Computed values

We ran DFT (PBEsol) on Ta3AlC2 MAX phase (ε_biax = +3.6% in the (0001) plane) and found that its N(E) within ~0.4 eV of EF is 0.319 states/eV per atom, its energy relative to the unstrained structure is 43.91 meV per atom and its mean biaxial stress (tension positive) is 13.62 GPa.

When Au9InSnSb (P4mm) is calculated with DFT (PBE), the enthalpy of formation is -0.02 eV atom⁻¹.

We ran revPBE on tetragonal K2TaNbO6 (potassium tantalum niobium oxide) (No. 99) (ε_biax = -1% in the (001) plane) (remark: doubtful) and found that its electron band mass is 0.43 mₑ.

When rhombohedral SnPbSSe (No. 160) is calculated with WC, the theoretical minimum direct band gap is 0.190 eV.

We ran DFT (PBEsol) on tetragonal scandium tantalate (No. 119) and found that its Debye temperature derived from elastic moduli is 428.0 K.

When SnSiO4 (P21) (-0.75% uniaxial strain along [001]) is calculated with DFT (PBE), the atomic volume is 18.4 Å³/atom.

When alpha-quartz silica (No. 154) (ε_biax = +1% in the (0001) plane) is calculated with non-SCC DFTB (tight binding), the energy relative to the unstrained structure is 0.572 meV per atom and the mean biaxial stress (tension positive) is 0.730 GPa.

When orthorhombic PtPdSi2 (platinum palladium silicide) (No. 31) is calculated with PET-MAD-S 1.6 (machine-learned potential), the energy difference ΔE with respect to the P21/m ordered configuration is -3.474 meV per atom.

When trigonal TaSi4C5 (No. 156) is calculated with GFN1-xTB (tight binding), the single-crystal elastic constant C33 is 381.7 GPa and the single-crystal elastic constant C44 is 71.07 GPa.

We ran r2SCAN meta-GGA on tetragonal BaPbSn2O6 (barium lead tin oxide) (No. 123) and found that its unit-cell parameter a is 4.109 Å, its c-axis length is 8.211 Å, its D_calc is 8.119 g cm⁻³ and its average nearest-neighbor distance is 2.218 Å.

When tetragonal CdMnBi2 intermetallic (No. 129) is calculated with DFT (PBEsol), the N(E) within ~0.2 eV of EF is 0.651 states/eV per atom and the maximum local spin moment is 3.542 Bohr magnetons.

We ran PET-OMat-S (machine-learned potential) on orthorhombic TiPdSi2 (titanium palladium silicide) (No. 31) ((001) in-plane biaxial strain of -4.5%, no out-of-plane cell relaxation) and found that its energy relative to the unstrained structure is 71.75 meV per atom and its mean biaxial stress (tension positive) is -19.86 GPa.

We ran DFT (PBEsol) on rhombohedral Pb2SSe (No. 166) (ε_biax = +1.5% in the (0001) plane) and found that its unit-cell parameter a is 4.308 Å, its c-axis length is 20.44 Å, its D_calc is 7.966 g cm⁻³, its average nearest-neighbor distance is 2.996 Å, its minimum first-shell coordination distance d_min of Se is 3.054 Å and its longest Se bond length in the first coordination shell is 3.054 Å.

When tetragonal CuGaSeTe (No. 107) is calculated with PET-MAD-S 1.6 (machine-learned potential) (remark: doubtful: it includes the strain energy of another functional's geometry), the enthalpy of formation is -0.11 eV atom⁻¹.

We ran DFT (PBE) on monoclinic Sr2ZrRuO6 (strontium zirconium ruthenium oxide) (No. 12) and found that its atomic volume is 13.3 Å³/atom.

We ran DFT (PBEsol) on cubic yttrium oxide (No. 206) and found that its electron band mass is 0.52 mₑ.

When orthorhombic TiTa2NbO8 (titanium tantalum niobium oxide) (No. 71) (at p = 6 GPa) is calculated with r2SCAN meta-GGA, the longest O bond length in the first coordination shell is 2.051 Å and the relative volume change is -2.291 %.

When TaAlN2 (P-3m1) is calculated with SevenNet-l3i5 (machine-learned potential), the atomic volume is 9.8 Å³/atom.

We ran DFT-LDA on rhombohedral Mg2TiGeO6 (No. 146) and found that its harmonic average of the effective mass of holes over crystal directions is 1.553 mₑ.

When Cs2VGe3O9 (P63/m) is calculated with PBE+U, the enthalpy of formation is -2.22 eV atom⁻¹.

We ran PW91 on Cd5S4Se (R3m) and found that its atomic volume is 26.3 Å³/atom.

We ran DFT (PBEsol) on B2 FeCo (No. 221) (remark: without LO-TO splitting) and found that its maximum zone-center phonon frequency (no LO-TO splitting) is 249 cm⁻¹.

We ran MS2 on tetragonal V2OTeI2 (No. 99) (at p = 8 GPa) and found that its N(E) within ~0.2 eV of EF is 0.539 states/eV per atom.

When In2Al2PSb3 (Pmm2) is calculated with SevenNet-l3i5 (machine-learned potential) (remark: without LO-TO splitting), the maximum zone-center phonon frequency (no LO-TO splitting) is 336 cm⁻¹.